Simulation summary

ordered Sn0.75Si0.25O2 in R-3, No. 148, +3% [11-20] uniaxial strain
functional: DFT-r2SCAN
average volume per atom: 10 Å³ per atom